Simulation summary

According to PBE, the point defect v_Ta^× in tetragonal TaMoN [P4/nmm] (simulation box of 24 atoms) has a mean outward NN displacement Δr around the defect of 0.078 angstrom and a maximum host-atom displacement of 0.100 angstrom.
At the PBE level, a neutral In vacancy (next to 1 As and 3 P) in In2PAs [R3m] (28-atom cell) shows a mean outward NN displacement Δr around the defect of -0.120 angstrom and a maximum host-atom displacement of 0.289 angstrom.
According to PBEsol, the point defect v_Ge^× (site 2 of 4) in monoclinic Ge5Si [P21] (simulation box of 24 atoms) has a mean outward NN displacement Δr around the defect of -0.329 angstrom and a maximum host-atom displacement of 0.408 angstrom.
At the PBE level, the point defect v_C^× (next to 3 Hf and 3 Ti) in rhombohedral Ti3Hf2C2N3 [R3m] (simulation box of 40 atoms) shows a mean outward NN displacement Δr around the defect of 0.077 angstrom and a maximum host-atom displacement of 0.116 angstrom.
At the PBEsol level, the point defect v_O^× (site 2 of 6) in orthorhombic ordered Ta1.5Nb0.5O5 [Amm2] (simulation box of 28 atoms) (remark: doubtful: the cell, or its vacuum, may be too small for this result) shows a mean outward NN displacement Δr around the defect of 0.406 angstrom and a maximum host-atom displacement of 0.793 angstrom.
According to PBE+D3(BJ), a neutral Se vacancy (site 1 of 4) in TiSn3Se8 [P-3m1] (36-atom cell) has a mean outward NN displacement Δr around the defect of 0.030 angstrom and a maximum host-atom displacement of 0.618 angstrom.
At the PBEsol level, the point defect v_F^× in rutile FeF2 [P42/mnm] (simulation box of 24 atoms) shows a mean outward NN displacement Δr around the defect of -0.095 angstrom and a maximum host-atom displacement of 0.137 angstrom.
At the PBEsol level, the point defect v_O^× (site 2 of 2) in tetragonal NbO2 [I41/a] (simulation box of 24 atoms) shows a mean outward NN displacement Δr around the defect of -0.012 angstrom and a maximum host-atom displacement of 0.189 angstrom.
According to PBE, the point defect v_Se^× in rhombohedral MnSe [R-3m] (simulation box of 28 atoms) has a mean outward NN displacement Δr around the defect of -0.316 angstrom and a maximum host-atom displacement of 0.822 angstrom.
At the PBE level, the point defect Zr_Hf^× in cubic ordered Hf0.5Zr0.5Mo2 [F-43m] (simulation box of 24 atoms) shows a mean outward NN displacement Δr around the defect of 0.004 angstrom and a maximum host-atom displacement of 0.005 angstrom.
At the rev-vdW-DF2 level, the point defect Se_S^× in hexagonal ordered W0.5Mo0.5SSe [P-6m2] (simulation box of 24 atoms) shows a mean outward NN displacement Δr around the defect of 0.026 angstrom and a maximum host-atom displacement of 0.026 angstrom.
According to PBEsol, a neutral Ga vacancy in InGa2As2Sb [Cm] (under -1% of biaxial strain in the (001) plane (on the ordered crystal's own axes), 30-atom cell) has a mean outward NN displacement Δr around the defect of -0.335 angstrom and a maximum host-atom displacement of 0.651 angstrom.